A vacancy on the Hg sublattice (V(Hg)) in ordered Hg₀.₅Cd₀.₅Te (space group P3m1) was studied in HSE (remark: further charges may be stable), where its charge-state transition level (0/2+) referenced to the VBM equals 0.03 eV, its charge-state transition level (0/2+) under the CBM equals 0.59 eV, its charge-state transition level (2-/0) referenced to the VBM equals 0.40 eV and its charge-state transition level (2-/0) under the CBM equals 0.21 eV.